First-principles data

zinc-blende germanium carbide [F-43m, cubic], -2% biaxial strain in the (001) plane / revPBE+D3(BJ) / strain energy per atom 11.25 meV per atom / mean in-plane stress σ∥ (positive = tensile) -7.841 GPa
bixbyite indium oxide, -1% biaxial strain in the (001) plane / DFT (PBEsol) / strain energy per atom 2.177 meV per atom / mean in-plane stress σ∥ (positive = tensile) -2.432 GPa
ScInAl₂O₆ [R3, rhombohedral], -4.5% uniaxial strain along [0001] / SevenNet-0 (machine-learned potential) / strain energy per atom 12.75 meV per atom / uniaxial stress (tension positive) -8.777 GPa
AlMoCo6 [P-6m2], -1.6% biaxial strain in the (11-20) plane / EAM (force field) / strain energy per atom 2.409 meV per atom / mean in-plane stress σ∥ (positive = tensile) -1.812 GPa
ordered Sb₂S₁.₅Te₁.₅ [C2/m, monoclinic], +1% biaxial strain in the (001) plane / MACE-MPA-0+D3(BJ) (machine-learned potential) / strain energy per atom 0.752 meV per atom / mean in-plane stress σ∥ (positive = tensile) 0.414 GPa
InGaPAs [R3m, rhombohedral], +0.5% biaxial strain in the (0001) plane / PET-OMat-S (machine-learned potential) / strain energy per atom 0.532 meV per atom / mean in-plane stress σ∥ (positive = tensile) 0.665 GPa
SnPbO₂ [P4mm, tetragonal], -3% biaxial strain in the (001) plane / PBE+D3(BJ) / strain energy per atom 16.57 meV per atom / mean in-plane stress σ∥ (positive = tensile) -4.790 GPa
Cu₂InGaSe₄ [I-42m, tetragonal], +0.75% uniaxial strain along [001] / DFT (PBE) / strain energy per atom 0.163 meV per atom / uniaxial stress (tension positive) 0.323 GPa
MgZnSi₂O₆ [C2/c, monoclinic], +2.25% shear strain between [100] and [010] / rigid-ion Morse (force field) / strain energy per atom 0.824 meV per atom / shear component of the stress tensor 1.054 GPa
Mg2Zn2S3Se [P3m1], +0.8% biaxial strain in the (0001) plane / DFT (PBEsol) / strain energy per atom 0.899 meV per atom / mean in-plane stress σ∥ (positive = tensile) 0.906 GPa
CuSbS₂O₈ [Pm, monoclinic], -2.4% biaxial strain in the (001) plane / DFT (PBEsol) / strain energy per atom 5.257 meV per atom / mean in-plane stress σ∥ (positive = tensile) -2.396 GPa
TiWRu₃Ni₃ [Pmm2, orthorhombic], +4.5% biaxial strain in the (100) plane, other dimensions held / PET-OMat-S (machine-learned potential) / strain energy per atom 74.10 meV per atom / mean in-plane stress σ∥ (positive = tensile) 18.08 GPa